First-principles data

Formula	Symmetry	Case	Method	Remark	Result
SrTa2S5O	Cm	-	DFT (PBEsol)	-	min. optical phonon freq. at Γ (imag. as negative) -39.27 1/cm
tetragonal NiGe	P4/nmm	(110) biaxial strain, ε∥ = -4.5%, ε⊥ = 0	r2SCAN meta-GGA	-	min. optical phonon freq. at Γ (imag. as negative) 124.2 1/cm
Cu2MnTiS2Se2	Fmm2	-	PET-OMat-S+D3(BJ) (machine-learned potential)	not the ground state	min. optical phonon freq. at Γ (imag. as negative) 51.82 1/cm
monoclinic Ag4KCsRb2S4	C2/m	-	DFT (PBEsol)	-	min. optical phonon freq. at Γ (imag. as negative) 45.33 1/cm
BaSrSe2O6	R-3	+1.5% uniaxial strain along [1-100], other dimensions held	DFT (PBEsol)	-	min. optical phonon freq. at Γ (imag. as negative) 72.97 1/cm; mean high-frequency relative permittivity 3.279; direction-averaged n(0) 1.811
hexagonal Hf2SiO	P6_3/mmc	biaxially strained by +0.5% in the (0001) plane	DFT (PBEsol)	-	min. optical phonon freq. at Γ (imag. as negative) 60.50 1/cm
BaSrCdP2	Cmc21	on the lattice of BaSrZnP2	r2SCAN meta-GGA	-	min. optical phonon freq. at Γ (imag. as negative) 71.43 1/cm
tetragonal In2ZnTi	P4/mmm	same cell size and shape as ScZnIn2	PET-OMAD-S (machine-learned potential)	-	min. optical phonon freq. at Γ (imag. as negative) 80.56 1/cm
hexagonal AlS	P6_3/mmc	pressure: 3 GPa	PET-OMAD-S+D3(BJ) (machine-learned potential)	-	min. optical phonon freq. at Γ (imag. as negative) 57.27 1/cm
tetragonal SnCa8GeP2	I4/mmm	pressure: 3 GPa	DFT-LDA	-	min. optical phonon freq. at Γ (imag. as negative) 84.93 1/cm
tetragonal NiIrSi4	P4/mmm	-	HSE06 hybrid DFT	-	min. optical phonon freq. at Γ (imag. as negative) 128.4 1/cm
orthorhombic ScGe	Cmcm	biaxially strained by -0.8% in the (001) plane	HSE06 hybrid DFT	-	min. optical phonon freq. at Γ (imag. as negative) 118.5 1/cm